crystal & space group & system & functional & remark & mean absolute local magnetic moment [Bohr magnetons] & maximum absolute atomic magnetic moment [Bohr magnetons] \\
\hline
orthorhombic dicobalt silicide & Pnma & randomly located oxygen interstitial defects (O_i), concentration of 3.1 per 100 lattice sites, magnetic moments initialized parallel & r2SCAN on PBEsol geometries & any ferromagnetism of this host is weak, and may not be real; this functional tends to overestimate metals' moments & 0.57 & 1.51 \\